First-principles data

Q: What does PBEsol+DMFT give for the Al$_2$OTi$_6$(0001) surface (P$\bar{3}$m1, No. 164) (d$_{slab}$ = 9.3 Å)?
A: The largest paramagnetic-state d-shell local moment at long times is 0.504 μB, the largest equal-time local magnetic moment of any d shell is 1.708 μB and the QP mass enhancement is 1.398.

Task: estimate the PBEsol+DMFT result for a freestanding sheet of manganese disulphide (MnS$_2$) (R$\bar{3}$m, No. 166) (4L).
Answer: largest paramagnetic-state d-shell local moment at long times 2.954 μB and largest equal-time local magnetic moment of any d shell 3.217 μB

Q: What does PBEsol+DMFT give for the CO$_2$Ti$_6$(001) surface (Pnnm, No. 58) (d$_{slab}$ = 8.9 Å)?
A: The largest paramagnetic-state d-shell local moment at long times is 0.232 μB, the largest equal-time local magnetic moment of any d shell is 1.597 μB and the QP mass enhancement is 1.247.

Q: What does PBEsol+DMFT give for a platinum-for-silver substitution in AgMnS$_4$Ti (Imma, No. 74) (1 of 4 replaced)?
A: The largest paramagnetic-state d-shell local moment at long times is 3.264 μB and the largest equal-time local magnetic moment of any d shell is 3.494 μB.

Task: estimate the PBEsol+DMFT result for D03 Fe$_3$Ge.
Answer: largest paramagnetic-state d-shell local moment at long times 2.349 μB and largest equal-time local magnetic moment of any d shell 2.607 μB

Q: What does PBEsol+DMFT give for Mo$_4$Si$_{10}$V (I4/mmm, No. 139)?
A: The largest paramagnetic-state d-shell local moment at long times is 0.197 μB and the largest equal-time local magnetic moment of any d shell is 1.817 μB.

Q: What does PBEsol+DMFT give for the IrNi(100) surface (I4$_1$/amd, No. 141) (d$_{slab}$ = 3.6 Å)?
A: The largest paramagnetic-state d-shell local moment at long times is 0.364 μB, the largest equal-time local magnetic moment of any d shell is 1.054 μB and the QP mass enhancement is 1.695.

Task: estimate the PBEsol+DMFT result for Zr substituting for Fe in L12 Ni3Fe (Pm-3m) (1 in 8).
Answer: largest paramagnetic-state d-shell local moment at long times 2.625 μB and largest equal-time local magnetic moment of any d shell 2.814 μB